Computed values

According to HSEsol, In$_3$ScO$_6$ (space group R32) (remark: doubtful: it includes the strain energy of another functional's geometry) has an energy relative to the R3 ordering of -0.522 meV/atom.
At the MACE-MPA-0+D3(BJ) (machine-learned potential) level, GaAl$_3$O$_6$ (space group R-3) (R-3 ordering, 12% unlike pairs) shows an energy relative to the R3 ordering of 2.992 meV/atom.
According to GGA-PBE, In$_3$GaO$_6$ (space group R32) has an energy relative to the R3 ordering of 18.72 meV/atom.